DFT results

| Compound | Symmetry | Theory | Surface formation energy [J m⁻²] |
|---|---|---|---|
| AgZn2AlSe4 (001) | I-42m | DFT-r2SCAN | 0.5 |